DFT results

* (010)-oriented CaZn2AlSi surface (No. 44), slab thickness = 12.3 Å: PBEsol WF 3.86 eV
* Sc2PdCu (P4/mmm), (110) surface, 9.2 Å film: PBEsol WF 3.54 eV
* (100)-oriented Ti4VGa3 surface (No. 140), slab thickness = 10.0 Å: r2SCAN (remark: doubtful) WF 3.98 eV
* (11-20)-oriented ordered InAs0.2Sb0.8 surface (No. 166), slab thickness = 6.3 Å: HSE06 WF 4.09 eV
* (0001)-oriented Ca4Ga2Al surface (No. 166), slab thickness = 16.7 Å: MS0 WF 2.41 eV
* Nb3WMo2, film, in (001) orientation,, ~14 Å slab cut parallel to the {110} planes of the cubic parent structure: PBEsol WF 4.65 eV
* (0001)-oriented Mg3YZn3 surface (No. 176), slab thickness = 11.4 Å: LDA WF 3.92 eV
* Ca2Pd3, film, in (110) orientation,, ≈9 Å thick, Ca → Ba substitution at the outermost Ca sites: r2SCAN WF 2.61 eV
* SrRuPF (P4/nmm), (100) surface, 8.0 Å film: PBEsol WF 3.65 eV
* (11-20)-oriented ZrTiNb2N4 surface (No. 156), slab thickness = 7.5 Å: r2SCAN+D3(BJ)-ATM WF 3.79 eV
* (10-10)-oriented Y4Ag2ZnAl surface (No. 166), slab thickness = 7.3 Å: rev-vdW-DF2 WF 3.45 eV
* (110)-oriented MnFeAl2 surface (No. 225), slab thickness = 4.1 Å: PBEsol WF 4.57 eV
* (001)-oriented Ni4InSn6 surface (No. 121), slab thickness = 14.1 Å: LDA WF 4.69 eV
* Zr2NiP2 (P63/mmc), (10-10) surface, 9.7 Å film: HSE06 WF 3.76 eV
* Zr4N5, film, in (100) orientation,, ≈11 Å thick, N → O substitution at the outermost N sites: PBEsol WF 1.66 eV
* Au2Ag3, (100) film, about 10 Å thick, with Zn for the outermost Ag: r2SCAN WF 4.79 eV
* (110)-oriented AuAg4 surface (No. 139), slab thickness = 8.1 Å: r2SCAN WF 4.24 eV
* (110)-oriented fcc zirconium surface, slab thickness = 14.2 Å: HSE06 WF 3.15 eV [expt.: Zr (P63/mmc): work function 4.2 eV]
* MgSc2Ir, film, in (110) orientation,, ~9 Å thick, indexed on the ordered crystal's axes, outermost Ir replaced by Co: r2SCAN WF 3.57 eV
* (001)-oriented CaLaSe2 surface (No. 141), slab thickness = 8.9 Å: HISS (remark: doubtful) WF 2.10 eV
* Hf2NbTe6 (No. 12), 2D sheet, 1L: HSE06+D3(BJ) WF 4.74 eV
* (001)-oriented Sc3Ag2Ga4 surface (No. 12), slab thickness = 14.5 Å: PBEsol WF 4.07 eV
* RhAl3 (P63/mmc), (0001) surface, 15.5 Å film: PBEsol WF 3.99 eV
* (0001)-oriented TaW2Mo2 surface (No. 166), slab thickness = 13.7 Å: LDA WF 4.30 eV
* (110)-oriented Sc5ZrIn4 surface (No. 123), slab thickness = 9.3 Å: r2SCAN WF 3.71 eV
* (10-10)-oriented Hf2As surface (No. 189), slab thickness = 18.7 Å: TASK WF 3.57 eV
* MoPt3Pd3 (P63/m), (0001) surface, 11.2 Å film: vdW-DF3-opt2 WF 5.48 eV
* Au7Ag6 (R-3m), (10-11) surface, 9.3 Å film: PBEsol WF 4.70 eV
* dihafnium nitride (Hf2N) (No. 58), (010)-oriented surface, slab thickness = 5.4 Å: r2SCAN WF 3.73 eV
* (110)-oriented Y5Au4Al surface (No. 123), slab thickness = 7.5 Å: PBEsol WF 3.46 eV
* SrAgGe3 (I4mm), (100) surface, 9.1 Å film: r2SCAN+D3(BJ) WF 3.74 eV
* (101)-oriented ThCr2Si2-type BaRu2As2 surface, slab thickness = 7.8 Å: r2SCAN+rVV10 WF 4.22 eV